At the r2SCAN level, Y5Ni2Sb [I4/mcm] shows a V/N of 24 A^3/atom.
According to r2SCAN+rVV10 shifted to the HSE06 gap, K2ThSnS4 [P2/m] has an index of refraction at 589 nm for light polarized perpendicular to the ab-plane of 2.39, a refractive index along the b axis at 589 nm of 2.68 and a n_a(589 nm) of 2.81.
At the r2SCAN+rVV10 level, Rb2UAs2Se6 [C2/m] shows a formation enthalpy of -0.8 eV per atom.
At the r2SCAN+rVV10 shifted to the HSE06 gap level, TlYSeS [P-6m2] shows a calculated absorption edge offset above E_g of 1.38 eV, a direct-transition absorption onset at α = 10 × 10⁴ cm⁻¹ of 3.56 eV, an α_direct at λ = 589 nm of 0.00 per μm and a η_max of an ideal 0.5 μm thick solar cell (direct transitions only) of 1.5 %.
According to r2SCAN+rVV10, Os2OCl8 [C2/m] has an average QTAIM atomic volume of Os of 12.7 Å3, an average QTAIM atomic volume of O of 12.6 Å3 and an average QTAIM atomic volume of Cl of 28.9 Å3.
At the r2SCAN level, Gd2Pd2O5 [P42/m] shows a mean Bader effective charge Q_B of Gd of 2.14 e, a mean Bader effective charge Q_B of Pd of 0.78 e and a mean Bader effective charge Q_B of O of -1.17 e.
According to r2SCAN, InGeTaS5 [P-1] has a distance between the nearest germanium and sulfur atoms of 2.21 Å, a distance between the nearest tantalum and sulfur atoms of 2.32 Å and a distance between the nearest indium and sulfur atoms of 2.83 Å.
At the r2SCAN+rVV10 level, La6FeBi2 [Fm-3m] shows a V/N of 31 A^3/atom.
At the r2SCAN level, Al2SiO [I-42d] shows a real part of the dielectric function at 633 nm of 16 and an imaginary relative permittivity (2nk) at 633 nm of 17.
According to r2SCAN, CaY2Ag2Al7 [R-3m] has a real part of the dielectric function at 633 nm of -0.23 and an imaginary relative permittivity (2nk) at 633 nm of 28.
According to r2SCAN, Sc5NiPt4 [P4/mmm] has a real part of the dielectric function at 633 nm of -6.1 and an imaginary relative permittivity (2nk) at 633 nm of 7.3.
According to r2SCAN, Mg5Pd6Cu [Immm] has a mean Bader effective charge Q_B of Mg of 1.59 e, a mean Bader effective charge Q_B of Pd of -1.33 e and a mean Bader effective charge Q_B of Cu of 0.06 e.
According to r2SCAN, NdScSi [I4/mmm] has a scandium electric field gradient (V_zz) of 1.84 ×10²¹ V/m², an EFG asymmetry parameter η at the Sc site of 0.70, a magnitude of the Sc quadrupole coupling constant of 9.80 MHz, a highest zero-field quadrupole resonance frequency of the Sc nuclei of 1.99 MHz, a silicon electric field gradient (V_zz) of -0.31 ×10²¹ V/m² and an EFG asymmetry parameter η at the Si site of 0.00.
At the r2SCAN level, NaBa3Sm3Si6O20 [Ama2] shows a Ba 5p orbital occupancy per atom of 5.9, a DOS-weighted average of E − E_VBM over occupied Ba 5p states of -10.01 eV, a Sm 5d orbital occupancy per atom of 1.2, a DOS-weighted average of E − E_VBM over occupied Sm 5d states of -2.39 eV, a Si 3p orbital occupancy per atom of 0.9 and a DOS-weighted average of E − E_VBM over occupied Si 3p states of -3.74 eV.
According to r2SCAN shifted to the HSE06 gap, Rb5VO4F2 [Amm2] has a n_a(589 nm) of 1.65, a refractive index along the b axis at 589 nm of 1.64 and a RI at 589 nm (along c) of 1.64.
According to r2SCAN, LaY4Se5 [C2/m] has a σ_abs/V for a small spherical nanoparticle in water at λ = 400–700 nm of 50 μm²/μm³ and a σ_abs/V for a small spherical nanoparticle in water at λ = 700–1350 nm of 6.8 μm²/μm³.
According to r2SCAN+U, NiAuO2 [P63/mmc] has a V/N of 12 A^3/atom.
At the r2SCAN+U level, Cs5RbZnFeO5 [Cm] shows an electron effective mass at 4° from [101] of 0.41 m0, a conduction-band effective mass along b of 0.42 m0 and an electron effective mass at 3° from [10−1] of 0.53 m0.
According to r2SCAN, NiRuGaAl [F-43m] has a bare plasma frequency ω_pl of 4.98 eV, a root-mean-square Fermi velocity of 5.33 ×10⁵ m/s and a ρ_0λ product of 13.0 ×10⁻¹⁶ Ω m².
According to r2SCAN, MnPt3Ga2 [C2/m] has a V/N of 15 A^3/atom.
According to r2SCAN, Tb2Mg3Ni2 [Cmmm] has an imaginary part of the interband dielectric function at 0.5 eV of 52, an imaginary part of the interband dielectric function at 0.75 eV of 45, an imaginary part of the interband dielectric function at 1 eV of 53, an imaginary part of the interband dielectric function at 1.25 eV of 37, an imaginary part of the interband dielectric function at 1.5 eV of 29 and an imaginary part of the interband dielectric function at 2 eV of 17.
According to r2SCAN, MnFeNi14 [P4/mmm] has a V/N of 11 A^3/atom.
At the r2SCAN shifted to the HSE06 gap level, KNbWO6 [Ima2] shows a refractive index n (λ → ∞) of 2.03, an ion-clamped dielectric constant of 4.14, an optical constant n at 589 nm of 2.10, a birefringence Δn at long wavelengths of 0.107, a double refraction for 589 nm light of 0.126 and an Abbe number of 21.
At the r2SCAN level, ScMoGe [P4/nmm] shows a Ge 4p orbital occupancy per atom of 3.1 and a mean energy of the filled germanium 4p states measured from the Fermi level of -3.10 eV.
At the r2SCAN+rVV10 level, Cs2KYBr6 [P21/c] shows a calculated energy gap of 5.0 eV.
According to r2SCAN+rVV10, Cm2Br5 [P21/m] has an electron effective mass m* (in-plane) of 17 m0, a m_e* (DOS) of 13 m0, a N_c at 300 K of 1.2e+21 cm⁻³, an energy separation to the next conduction band of the same spin of 0.00 eV, an effective mass (holes) of 2.3 m0 and a hole eff. mass (in-plane) of 2.2 m0.
At the r2SCAN+rVV10 shifted to the HSE06 gap level, FrCu2BrCl2 [P21/m] shows a refractive index at 589 nm for light polarized nearly perpendicular to the ab plane of 1.88, a n(589 nm) at 4° from the a axis of 1.93 and a refractive index along the b axis at 589 nm of 1.94.
According to r2SCAN, La3TeO6Cl3 [P63/m] has a lanthanum electric field gradient (V_zz) of -4.28 ×10²¹ V/m², an EFG asymmetry parameter η at the La site of 0.44, a magnitude of the La quadrupole coupling constant of 21.3 MHz, a highest zero-field quadrupole resonance frequency of the La nuclei of 4.48 MHz, a tellurium electric field gradient (V_zz) of -7.72 ×10²¹ V/m² and an EFG asymmetry parameter η at the Te site of 0.00.
According to r2SCAN, Pd2TiIn [P63/mmc] has a real part of the dielectric function at 633 nm of -0.10 and an imaginary relative permittivity (2nk) at 633 nm of 20.
According to r2SCAN, Li3CeSe3 [R-3] has a lithium electric field gradient (V_zz) of -0.03 ×10²¹ V/m², an EFG asymmetry parameter η at the Li site of 0.24, a magnitude of the Li quadrupole coupling constant of 0.029 MHz, a highest zero-field quadrupole resonance frequency of the Li nuclei of 0.014 MHz, a selenium electric field gradient (V_zz) of 2.93 ×10²¹ V/m² and an EFG asymmetry parameter η at the Se site of 0.27.
At the r2SCAN level, Hf3Ti7Ga3Sb3 [P-62m] shows a Hf 5d orbital occupancy per atom of 3.2, a mean energy of the filled hafnium 5d states measured from the Fermi level of -2.13 eV, a Ti 3d orbital occupancy per atom of 2.9, a mean energy of the filled titanium 3d states measured from the Fermi level of -1.41 eV, a Ga 4s orbital occupancy per atom of 1.2 and a mean energy of the filled gallium 4s states measured from the Fermi level of -6.66 eV.
According to r2SCAN, Ba4Ca3 [I4/mmm] has a partial DOS of Ba 5d states at E_F per eV and Ba atom of 0.79 and a partial DOS of Ca 3d states at E_F per eV and Ca atom of 0.30.